According to r2SCAN, the (110) facet of YAu3 [No. 139] (remark: perhaps lowered by a distortion) has a surface energy of 1.00 J m-2.
According to r²SCAN+rVV10, the (100) facet of Ca(SCN)2 [No. 15] has an electron affinity χ from a semilocal functional of 3.00 eV and an ionisation energy I at the semilocal level of 6.78 eV.
According to r²SCAN+rVV10, Na3CdOF3 [No. 123] has an E_form of -2.52 eV/atom.
At the r2SCAN level, Na3Mg2NbO6 [Fddd] shows a volume per atom of 10.8 Å³/atom.